DFT results

1. bare Ta(110), surface Ta atom (bonded to 10 Ta, and to Si and Cl of the adsorbate; 0.1 Å above the adsorbate-free surface's top heavy atom; Ta-Ta 2.79 to 3.56 Å, Ta-adsorbate Si 2.50 Å, Ta-adsorbate Cl 2.54 Å) beside reacted SiHCl3 (split into ClSi (on Ta), H (on Ta) and 2 × Cl (on Ta)), coverage 0.81 per nm²: r²SCAN on r²SCAN+rVV10 geometries (remark: other products may be lower) Ta Bader charge (ground state) 0.24 e, Bader charge on Ta in the core-hole state, including the charge of the hole -0.51 e